| formula | case | method | remark | result |
|---|---|---|---|---|
| near-interface hydrogen interstitial in Al2O3/4H-SiC(0001) | 4.9 Å into the amorphous Al2O3 from interface 1, the Si face, (0001), of 4H-SiC against Al2O3, bonded to 1 O at charge +1, bonded to 2 Al at charge -1 | TASK | one site in one model; its depth differs with its charge; the same calculation in HSE06 missed its lab check | effective electron correlation energy, U_eff, of the defect in charge state 0 -2.93 eV |
| the gas-phase dissociation BF2(NH2) → BF2 + NH2 | - | ωB97M-V//ωB97X-D3(BJ) | not checked against measurements | BDE at 0 K 5.90 eV |